DFT results

crystal & method & remark & result \\
\hline
As_W in free-standing monolayer 2H-WS$_2$ & HSE06 & a lower bound, as the guest's own compounds aren't counted; not checked against measurements & formation energy when neutral (W-rich, with As from solid As) 6.00 eV; formation energy when neutral (S-rich, with As from solid As) 3.26 eV \\
an adatom of As on free-standing monolayer 2H-WSe2 & rev-vdW-DF2 & the same atoms are lower as another defect; not checked against measurements & formation energy when neutral (from solid As) 2.92 eV \\
Cl on N's site beside a vacancy of N in free-standing monolayer h-BN & rev-vdW-DF2 & a lower bound, as the guest's own compounds aren't counted; not checked against measurements & formation energy when neutral (B-rich, with Cl from Cl2 gas) 5.05 eV; formation energy when neutral (N-rich, with Cl from Cl2 gas) 10.15 eV \\
an adatom of Nb on free-standing monolayer 2H-MoS2 & r2SCAN+rVV10 & the same atoms are lower as another defect; not checked against measurements & formation energy when neutral (from bcc Nb) 4.09 eV \\
Cl substituting for an outer S atom in free-standing monolayer TiS$_3$ & r2SCAN+rVV10 & not checked against measurements & formation energy when neutral (from Cl2 gas and α-S) 0.18 eV \\
Ti substituting for Se in free-standing monolayer InSe & r2SCAN+rVV10 & the same atoms are lower as another defect; not checked against measurements & formation energy when neutral (from hcp Ti and solid Se) 3.86 eV \\
N adatom on freestanding monolayer 1T-ZrS$_2$ & r2SCAN+rVV10 & the same atoms are lower as another defect; not checked against measurements & formation energy when neutral (from N2 gas) 2.93 eV \\
OH on Te's site in free-standing monolayer GaTe & r2SCAN+rVV10 & not checked against measurements & formation energy when neutral (from O2 gas, H2 gas and solid Te) -0.95 eV \\
CH3 on Te's site in free-standing monolayer 2H-MoTe2 & rev-vdW-DF2 & the same atoms are lower as another defect; not checked against measurements & formation energy when neutral (from graphite, H2 gas and solid Te) 2.15 eV \\
adatom of Ni on free-standing puckered monolayer GeS & rev-vdW-DF2 & the same atoms are lower as another defect; not checked against measurements & formation energy when neutral (from fcc Ni) 1.31 eV \\
Cl_Se substitution with a neighbouring V_Se on the far side of free-standing 1L 2H-MoSe$_2$ & HSE06 & not checked against measurements & formation energy when neutral (from Cl2 gas and solid Se) 3.15 eV \\
CH on Se's site in free-standing monolayer 1T-ZrSe2 & HSE06 & depends on the cell's size; a lower bound, as the guest's own compounds aren't counted; not checked against measurements & formation energy when neutral (Zr-rich, with C from graphite and H from H2 gas) 0.95 eV; formation energy when neutral (Se-rich, with C from graphite and H from H2 gas) 3.30 eV \\
Al substitutional at the Se site of freestanding single-layer 1T-PtSe$_2$ & r2SCAN+rVV10 & depends on the cell's size; a lower bound, as the guest's own compounds aren't counted; not checked against measurements & formation energy when neutral (Pt-rich, with Al from fcc Al) 0.53 eV; formation energy when neutral (Se-rich, with Al from fcc Al) 1.06 eV \\
S on As's site in free-standing monolayer arsenene (buckled honeycomb) & r2SCAN+rVV10 & not checked against measurements & formation energy when neutral (from α-S and solid As) 0.67 eV; formation energy when neutral (with As from the monolayer itself and the rest from the elements) 0.77 eV \\
Te on S's site in free-standing monolayer WSSe (Janus 2H) & rev-vdW-DF2 & not checked against measurements & formation energy when neutral (from solid Te and α-S) 1.18 eV \\